Simulation summary

When CaMoRuP2 (space group No. 119) is calculated with r²SCAN, the imaginary part of the dielectric constant due to interband transitions at 0.5 eV is 49, the imaginary part of the dielectric constant due to interband transitions at 0.75 eV is 34, the imaginary part of the dielectric constant due to interband transitions at 1 eV is 19, the imaginary part of the dielectric constant due to interband transitions at 1.25 eV is 17, the imaginary part of the dielectric constant due to interband transitions at 1.5 eV is 17 and the imaginary part of the dielectric constant due to interband transitions at 2 eV is 12. When Sr2LaAg2 (space group P4/mbm) is calculated with r²SCAN, the imaginary part of the dielectric constant due to interband transitions at 3 eV is 5.5 and the imaginary part of the dielectric constant due to interband transitions at 5 eV is 3.2. When Ca3RhAl3Si2 (space group P-62m) is calculated with r²SCAN, the imaginary part of the dielectric constant due to interband transitions at 0.5 eV is 15, the imaginary part of the dielectric constant due to interband transitions at 0.75 eV is 6.6, the imaginary part of the dielectric constant due to interband transitions at 1 eV is 16, the imaginary part of the dielectric constant due to interband transitions at 1.25 eV is 23, the imaginary part of the dielectric constant due to interband transitions at 1.5 eV is 25 and the imaginary part of the dielectric constant due to interband transitions at 2 eV is 19. When CaCu4ZnGa2 (space group No. 166) is calculated with r²SCAN, the imaginary part of the dielectric constant due to interband transitions at 3 eV is 7.7 and the imaginary part of the dielectric constant due to interband transitions at 5 eV is 4.5. When Mg8In3 (space group No. 12) is calculated with r²SCAN, the imaginary part of the dielectric constant due to interband transitions at 3 eV is 4.5 and the imaginary part of the dielectric constant due to interband transitions at 5 eV is 0.94. We ran r²SCAN on Sc2Hf3ZrN6 (space group No. 12) and found that its imaginary part of the dielectric constant due to interband transitions at 0.5 eV is 78, its imaginary part of the dielectric constant due to interband transitions at 0.75 eV is 24, its imaginary part of the dielectric constant due to interband transitions at 1 eV is 7.9, its imaginary part of the dielectric constant due to interband transitions at 1.25 eV is 3.5, its imaginary part of the dielectric constant due to interband transitions at 1.5 eV is 1.8 and its imaginary part of the dielectric constant due to interband transitions at 2 eV is 0.68. We ran r²SCAN on AgNiTe (space group No. 129) and found that its imaginary part of the dielectric constant due to interband transitions at 0.5 eV is 37, its imaginary part of the dielectric constant due to interband transitions at 0.75 eV is 21, its imaginary part of the dielectric constant due to interband transitions at 1 eV is 8.5, its imaginary part of the dielectric constant due to interband transitions at 1.25 eV is 4.3, its imaginary part of the dielectric constant due to interband transitions at 1.5 eV is 5.1 and its imaginary part of the dielectric constant due to interband transitions at 2 eV is 7.3. When GdIr2B2 (space group No. 70) is calculated with r²SCAN, the imaginary part of the dielectric constant due to interband transitions at 3 eV is 13 and the imaginary part of the dielectric constant due to interband transitions at 5 eV is 8.0. When SrCu5Au7 (space group Imm2) is calculated with r²SCAN, the imaginary part of the dielectric constant due to interband transitions at 0.5 eV is 125, the imaginary part of the dielectric constant due to interband transitions at 0.75 eV is 78, the imaginary part of the dielectric constant due to interband transitions at 1 eV is 48, the imaginary part of the dielectric constant due to interband transitions at 1.25 eV is 25, the imaginary part of the dielectric constant due to interband transitions at 1.5 eV is 15 and the imaginary part of the dielectric constant due to interband transitions at 2 eV is 11. When V2FeNi (space group P4/mmm) is calculated with r²SCAN, the imaginary part of the dielectric constant due to interband transitions at 3 eV is 20 and the imaginary part of the dielectric constant due to interband transitions at 5 eV is 9.2. When TiIr3B4 (space group P63/m) is calculated with r²SCAN, the imaginary part of the dielectric constant due to interband transitions at 0.5 eV is 29, the imaginary part of the dielectric constant due to interband transitions at 0.75 eV is 29, the imaginary part of the dielectric constant due to interband transitions at 1 eV is 31, the imaginary part of the dielectric constant due to interband transitions at 1.25 eV is 22, the imaginary part of the dielectric constant due to interband transitions at 1.5 eV is 24 and the imaginary part of the dielectric constant due to interband transitions at 2 eV is 24. When Zr4C3As (space group P63/mmc) is calculated with r²SCAN, the imaginary part of the dielectric constant due to interband transitions at 0.5 eV is 16, the imaginary part of the dielectric constant due to interband transitions at 0.75 eV is 18, the imaginary part of the dielectric constant due to interband transitions at 1 eV is 22, the imaginary part of the dielectric constant due to interband transitions at 1.25 eV is 38, the imaginary part of the dielectric constant due to interband transitions at 1.5 eV is 20 and the imaginary part of the dielectric constant due to interband transitions at 2 eV is 12. We ran r²SCAN on La2C3 (space group I-43d) and found that its imaginary part of the dielectric constant due to interband transitions at 0.5 eV is 68, its imaginary part of the dielectric constant due to interband transitions at 0.75 eV is 55, its imaginary part of the dielectric constant due to interband transitions at 1 eV is 39, its imaginary part of the dielectric constant due to interband transitions at 1.25 eV is 24, its imaginary part of the dielectric constant due to interband transitions at 1.5 eV is 13 and its imaginary part of the dielectric constant due to interband transitions at 2 eV is 5.7. When SrAgGa2 (space group No. 166) is calculated with r²SCAN, the imaginary part of the dielectric constant due to interband transitions at 3 eV is 9.4 and the imaginary part of the dielectric constant due to interband transitions at 5 eV is 4.9. When Nb12RuAl3 (space group No. 47) is calculated with r²SCAN, the imaginary part of the dielectric constant due to interband transitions at 3 eV is 19 and the imaginary part of the dielectric constant due to interband transitions at 5 eV is 11. When Cu6Al (space group No. 148) is calculated with r²SCAN, the imaginary part of the dielectric constant due to interband transitions at 0.5 eV is 67, the imaginary part of the dielectric constant due to interband transitions at 0.75 eV is 28, the imaginary part of the dielectric constant due to interband transitions at 1 eV is 15, the imaginary part of the dielectric constant due to interband transitions at 1.25 eV is 9.0, the imaginary part of the dielectric constant due to interband transitions at 1.5 eV is 5.7 and the imaginary part of the dielectric constant due to interband transitions at 2 eV is 5.1.